Crystal & Space group & Case & Functional & Remark & Result \\
\hline
a-In-Ga-O (cation ratio In:Ga = 2:1) & - & O atom (bonded to 2 In and 1 Ga; 3.70 Å from the defect) at an O vacancy holding one H (charge -1; as H on metal; the missing O was bonded to 4 In; nearest metals In at 2.1 Å, In at 2.2 Å, In at 2.3 Å, In at 2.4 Å and Ga at 2.7 Å) & LAK on r2SCAN geometries & such values missed their lab check; a learned potential made the glass; it may ionize in a larger cell; metals trap two of the electrons, and in HSE06 such forms are almost never as stable as charge +1 & quadrupole coupling C_Q of ¹⁷O 4.71 MHz \\
OH-covered β-Ga$_{2}$O$_{3}$(010) (terminal hydroxyl density 5.8 nm⁻², bridging hydroxyl density 5.8 nm⁻²) & - & C atom (in C4H10GaO3; bonded to 2 H, O and C) of the adsorbed product of the step O-GaEt2* + O3 → O-GaEt(CH2CH2-OOOH)* (earlier: GaEt3 binds at O-H and loses Et as C2H6), adsorbed at a surface density of 0.73 × 10¹⁴ per cm² & r2SCAN ΔSCF on r2SCAN+rVV10 geometries & not checked against measurements; the product may have lower forms & core-level C 1s binding-energy shift (relative to C bonded to 3 H and C in gaseous GaEt3) 1.14 eV; initial-state part of the C 1s shift (relative to C bonded to 3 H and C in gaseous GaEt3) 2.23 eV; final-state (screening) part of the C 1s shift (relative to C bonded to 3 H and C in gaseous GaEt3) -1.09 eV \\
cubic yttria & - & vacancy on the Y sublattice adjacent to substitutional N on the O site, -3 charge state, spin-1/2, at the Y site with 6 O neighbors at an average distance of 2.28 Å, near-C1 symmetry & HSE06 hybrid DFT & - & net spin on all the N atoms 0.91 electrons; net spin on all the O atoms 0.08 electrons; net spin on all the Y atoms 0.02 electrons \\
the aqueous cleavage of the Zr-O bond of Zr(OH)3-OZr(OH)3 (a cluster model of ZrO2) by water & - & 2 further explicit waters, in pure water, hydrolysis & r2SCAN-D4/SMD//B3LYP-D4 & this method missed its lab check; rough, as its top isn't a saddle; the metal has fewer neighbors than in many solids, so may react far more easily than its film; the metal may hold too few waters; ωB97M-V's barriers on metals are below measured ones; forms with a further bridge, which can be much lower, were left out & Gibbs energy barrier at 25 °C (largest rise from the reactants or any minimum reached first) 44.8 kJ/mol; log10 of the Eyring rate per bond in s⁻¹ (25 °C, in pure water) 4.9 \\
trinickel silicide (Ni$_{3}$Si) & Pm$\bar{3}$m & substitutional Ti on the Ni site & r2SCAN meta-GGA & - & Bader charge of Ti 1.41 e; magnetic moment of Ti 0 μB; relaxation volume 6.6 Å³; shortest Ti-Ni distance 2.45 Å; shortest Ti-Si distance 2.61 Å \\
*SiHN(C(CH$_{3}$)(NCH$_{3}$))(CH$_{3}$) → *Me-amd + *SiH over Co(0001) & - & Me-amd: N,N'-dimethylacetamidinate & RPBE//rev-vdW-DF2 & - & activation barrier from the adsorbed reactant 0.25 eV \\
the gas-phase protolysis Sc(MeCp)3 + CH3OH → Sc(CH3O)(MeCp)2 + MeCpH & - & MeCpH: 1-methylcyclopentadiene & ωB97M-V//ωB97X-D3(BJ) & - & Eckart tunneling factor at the highest transition state (100 °C) 1; Eckart tunneling factor at the highest transition state (200 °C) 1; Eckart tunneling factor at the highest transition state (300 °C) 1; Eckart tunneling factor at the highest transition state (400 °C) 1 \\
aqueous oxidation of the Ge-Si bond of Ge(OH)2-Si on an edge of a ten-atom cage cut from silicon and capped with H, as on a (100) face, with Si elsewhere (a cluster model of SiGe) by peracetic acid & - & reactants plus 3 explicit H2O, etchant conc. 1 M, multistep oxidative route & ωB97M-V/SMD//B3LYP-D4 & this method missed its lab check; ωB97M-V's barriers for Ge and SiGe are far above those from measured etch rates & Gibbs energy barrier at 25 °C (largest rise from the reactants or any minimum reached first) 92.0 kJ/mol; log10 of the Eyring rate per bond in s⁻¹ (25 °C, 1 mol/L of etchant) -3.3; log10 of the second-order Eyring rate constant per bond in L mol⁻¹ s⁻¹ (25 °C, dilute limit) -3.3 \\
a-In-Ga-O (cation ratio In:Ga = 1:1) & - & Ga atom (bonded to 4 O; 3.29 Å from the defect) at interstitial H (charge -1; as H on metal; nearest metals In at 1.8 Å, In at 2.1 Å, In at 3.1 Å, Ga at 3.3 Å and Ga at 3.3 Å) & HSE06 on r2SCAN geometries & such values missed their lab check; a learned potential made the glass; usually not the lowest form at this charge; includes a lasting rearrangement of the glass & quadrupole coupling C_Q of ⁷¹Ga 27.2 MHz \\
bare Pt(111) & - & Cl atom (in Cl4W; bonded to W; one of 3 alike) of the adsorbed product of the step WCl5 → WCl4* + Cl*, coverage 0.94 per nm² & r2SCAN on r2SCAN+rVV10 geometries & the program warned about the relaxation's electronic state; the product may have lower forms & Bader charge of Cl (ground state) -0.44 e; Bader charge of Cl (with the core hole, counting its charge) 0.05 e; adsorbate's gain of Bader electrons with the core hole (which overstates the charge transfer) 0.78; range of the initial-state Cl 2p3/2 shifts over the like atoms (highest less lowest) 0.13 eV \\
titanium disilicide (TiSi$_{2}$) & Fddd & random substitution of titanium by tantalum, mean over directions with stationary atoms, defect-to-lattice-site ratio 6.2:100, or 19% of the titanium positions & r2SCAN + Kubo-Greenwood on PBEsol geometries & the extrapolation to zero broadening is over 20% unsure; may be somewhat high, as the method gives the perfect crystal a resistivity too & residual resistivity 7.5 μΩ cm; residual resistivity per defect concentration 1.2 μΩ cm per % of sites \\
adsorbed bismuth cluster of 5 atoms on clean TiC(100) & - & minimum-energy piled-up or vertical arrangement & r2SCAN+rVV10 & - & shortest Bi-Bi distance within the cluster 2.99 Å; shortest distance to a surface C atom 2.27 Å; net Bader charge on the cluster 0.70 e; net Hirshfeld spin moment on the cluster 0.0 μB; adhesion energy against the free cluster frozen in this shape (positive if bound) 6.22 eV \\
amorphous In-Zn oxide (In:Zn = 2:1) & - & In atom (neighbours O at 2.06, 2.10, 2.11, 2.17 and 2.19 Å; nearest metal Zn at 3.17 Å; 2.39 Å from the defect) at an O vacancy (charge +2; the missing O was bonded to 2 In and 1 Zn; nearest metals In at 2.4 Å, Zn at 2.6 Å, In at 2.8 Å, In at 3.0 Å and In at 3.1 Å) & LAK on r2SCAN geometries & such values missed their lab check, which had only other elements; a learned potential made the glass; the sign means little, as η is near 1 & quadrupole coupling C_Q of ¹¹⁵In -244 MHz; field-gradient asymmetry η 0.92 \\
TaN(100) slab (cubic polymorph), initially bare, with O surface coverage of 7.8 atoms per square nanometre & - & simulation cell with a 0.77 nm² cross-section parallel to the surface & r2SCAN+rVV10 & a rebuilt layer, which a real surface needn't reach; r2SCAN+rVV10's magnetism here may be an artefact; the starting surface has a lower form & work function 4.26 eV \\
monoclinic zirconium dioxide & P2$_{1}$/c & substitutional La on the Zr site, total spin moment of 1 μB in the 0 charge state and 0 μB in the -1 charge state & DD-r2SCAN & the same atoms are lower as another defect; such values missed their lab check & effective phonon energy (charge 0, along the 0/-1 configuration coordinate) 33 meV; relaxation energy (charge -1, from the geometry of charge 0) 1.62 eV; Huang Rhys factor (charge -1, from the geometry of charge 0) 41; effective phonon energy (charge -1, along the 0/-1 configuration coordinate) 35 meV; emission width at 0 K (electron capture at charge 0) 0.67 eV \\
IGZO (InGaZnO$_{4}$) & P2/m & vacancy on the Ga sublattice adjacent to substitutional Sn on the Ga site, ordered cations, spin moment of 2 μB in the 0 charge state and 1 μB in the -1 charge state & HISS + one-dimensional multiphonon theory with HSE06 coupling & one charge is never the lowest (negative U); the spin is unsure; such values missed their lab check badly, and real capture can be far faster & direct multiphonon capture cross-section at 300 K (electron capture at charge 0) 7.2e-18 cm² \\
Sr-doped m-HfO$_{2}$ (P21/c), 6.25 cat% Sr, with 3.12% compensating O vacancies & - & in-plane lattice fixed to the polar phase's (111) plane at 0% biaxial strain, most stable orientation of this phase, one Hf$_{30}$Sr$_{2}$O$_{62}$ special quasirandom structure & r2SCAN+rVV10 & not checked against measurements; the monoclinic phase is strongly distorted & energy relative to the polar Pca21 film 40.8 meV per formula unit \\
4H-silicon carbide & - & substitutional Ti on the Si site adjacent to a Si-on-C antisite, 4H polytype, charge +3, spin 1/2, on the quasi-cubic site of C and the quasi-cubic site of Si, about Cs symmetry, nucleus: C with 4 Si at 1.87 to 1.90 Å, 3.74 Å from the atom with the most spin, mean of 2 alike & HSE06 hybrid DFT & the ground state is unsure & principal ¹³C hyperfine value (smallest in size) 1.66 MHz; principal ¹³C hyperfine value (middle in size) 1.89 MHz; principal ¹³C hyperfine value (largest in size) 6.32 MHz; core-polarization part of the isotropic ¹³C hyperfine coupling -1.19 MHz \\
C diffusion along the Σ13 (510)[001] symmetric tilt grain boundary in fcc Cu & - & - & DFT (PBEsol) & the same calculation in r2SCAN missed its lab check & activation energy including any defect formation (along [001]) 0.63 eV; activation energy including any defect formation (along [1-50]) 1.51 eV; activation energy in the easiest direction minus the bulk's -0.56 eV; activation energy in the easiest direction minus the bulk's, plus the segregation energy -1.55 eV \\
[Ru(C$_{3}$H$_{4}$N$_{2}$)$_{2}$(H$_{2}$O)$_{4}$]2+ (solvent: water) & - & octahedral, singlet, ligand bound by 2 ring N, protonated at ring N ×2; ligand, in any protonation state: imidazole & ωB97M-V/SMD//B3LYP-D4 with no outer waters & - & HOMO energy -7.842 eV; LUMO energy (may be a diffuse state) 0.523 eV; continuum solvation energy -749.6 kJ/mol; dipole moment (about the center of mass) 4.02 D \\
the aqueous cleavage of the Si-Si bond of SiF3-Si(OH)3 (a cluster model of silicon) by F⁻ & - & 3 further explicit waters, etchant at 1 mol/L, associative path & ωB97M-V/SMD//B3LYP-D4 & this method missed its lab check & Gibbs energy of the fourth transition state relative to the separated reactants (Si-O forms and H transfer, 25 °C) 45.8 kJ/mol; Gibbs energy of the fourth intermediate relative to the separated reactants (with the bond broken and a new group on the center, 25 °C) 13.5 kJ/mol; Gibbs energy of the fifth transition state relative to the separated reactants (2 H transfers, 25 °C) 26.6 kJ/mol; Gibbs energy of the product complex relative to the separated reactants (25 °C) -163.8 kJ/mol \\
vacuum-separated ZrO$_{2}$ (001) slab containing 6 cation planes and constructed from the non-centrosymmetric orthorhombic structure (space group Pca2_1) & - & c as the polar axis, (1×2) cell, adsorbates: 2 OH⁻ (positive face) and 2 H⁺ (negative face), defects per 53 Å² cell: 1 Ca_Zr and 1 V_O, dopant site: outermost cation layer at the positive polar face & r2SCAN+rVV10 & not checked against measurements; the doped film is only metastable; sensitive to the arrangement of H & change on doping in the vacuum-level step (polarization's positive face minus polarization's negative face) 0.84 eV \\
a free-standing (101) film of 6 cation layers cut from tetragonal (P42/nmc) HfO2 & - & indexed on a 3.6 × 3.6 × 5.2 Å cell, with 2 H2O taken up on each face, doped with 1 Al for Hf and 1 interstitial H per 45 Å² cell, dopants in the outermost cation layer at the face with the lower vacuum level before doping & one-shot HSE06 on r2SCAN+rVV10 orbitals and geometries & not checked against measurements; the doped film is only metastable & solution energy (taking up corundum and H2O and giving off monoclinic HfO2) -0.628 eV per Al \\
rutile titania & P4$_{2}$/mnm & substitutional Ni on the Ti site, total spin moment of 1 μB in the -1 charge state and 2 μB in the -2 charge state & HSE06 hybrid DFT & depends on the cell's size; such values missed their lab check & relaxation energy (charge -1, from the geometry of charge -2) 1.07 eV; Huang Rhys factor (charge -1, from the geometry of charge -2) 27; effective phonon energy (charge -1, along the -1/-2 configuration coordinate) 34 meV; relaxation energy (charge -2, from the geometry of charge -1) 1.22 eV; Huang Rhys factor (charge -2, from the geometry of charge -1) 31; effective phonon energy (charge -2, along the -1/-2 configuration coordinate) 34 meV \\
TiAlN2 & I41/amd & Br trapped at a vacancy of N, Br next to 3 Al and 3 Ti and 10 N, including the vacancy's formation, Br taken from HBr with release of H2, removed N referred to the pure element & r2SCAN meta-GGA & not checked against measurements & solution energy (without zero-point energy) 8.49 eV; solution energy (with zero-point energy) 8.51 eV \\
gas-phase reaction Al(CH$_{3}$)F$_{2}$ + HF → AlF$_{3}$ + CH$_{4}$ & - & - & r2SCAN-D4//ωB97X-D3(BJ) & - & reaction enthalpy at 298 K -165.7 kJ/mol \\
C_O with added H near the a-SiO$_{2}$/a-InGaZnO$_{4}$ interface & - & 2.5 Å into the a-InGaZnO$_{4}$ from interface 2 & HSE06 hybrid DFT & one site in one model; the passivant doesn't stay bonded at the defect & net spin moment (charge state +7) 0.00 μB \\
reaction Ti(CH3NCH2)(N(CH3)2)Cl2* → Ti(N(CH3)2)Cl2* + CH3NCH2* on Si/Ti-terminated Ti5Si3(0001) & - & - & r2SCAN+rVV10//rev-vdW-DF2 & the same calculation in rev-vdW-DF2 missed its lab check; run without spin, with rev-vdW-DF2's change with spin added; the program warned about an electronic state & activation barrier from the adsorbed reactant 0.09 eV \\
rutile GeO2 & P42/mnm & interstitial H, charge +1, no free-carrier scattering, 1e20 defects/cm³, averaged over directions & r2SCAN + T-matrix and Boltzmann transport & this method missed its lab check on dopants that give free carriers; the defect's scattering is probably a little low & lattice thermal conductivity at 300 K (with only the defect's force-constant change, as if it had no mass) 49.1 W/(m K) \\
gallium(III) nitride (GaN) & - & interstitial Ga adjacent to substitutional P on the N site, spin magnetic moments of 0 and 1 μB in charge states +3 and +2, respectively, metastable in charge state +3 & HISS & one charge is never the lowest (negative U); such values missed their lab check & relaxation energy (charge +3, from the geometry of charge +2) 0.98 eV; Huang Rhys factor (charge +3, from the geometry of charge +2) 40; effective phonon energy (charge +3, along the +3/+2 configuration coordinate) 22 meV; relaxation energy (charge +2, from the geometry of charge +3) 0.81 eV; Huang Rhys factor (charge +2, from the geometry of charge +3) 37; effective phonon energy (charge +2, along the +3/+2 configuration coordinate) 19 meV \\
elementary step Ir(MeNC(Me)NMe)(CO)$_{2}$* → Ir(CH$_{3}$NC(CH$_{3}$)NCH$_{2}$)(CO)$_{2}$* + H* on a NH-precovered (5.6 nm⁻²) Ir(111) slab & - & 1.61 nm² cell, Me-amd: N,N'-dimethylacetamidinate & rev-vdW-DF2 & the layer has a lower arrangement that the search missed; the layer rearranges into a higher form than its reference, and a lower one may exist; the search may have missed a lower arrangement of the layer & C-H distance in the transition state (breaking bond) 1.78 Å; magnitude of the transition state's imaginary frequency (rigid slab) 212 cm-1; net Bader charge on the adsorbate in the transition state -0.58 e; zero-point correction to the forward barrier -0.17 eV \\
Ge(111), with one H on each top Ge atom & - & etch step (*Ge)GeH2F → *GeF + GeH2(g) (GeH2 leaving), 1.25 nm² cell & HSE06-D3(BJ)//r2SCAN+rVV10 & its k-points omit Γ, so the gap may be too wide; the saddle covers only part of the step & calculated gap of the thin slab with its surface states (at the transition state) 1.78 eV \\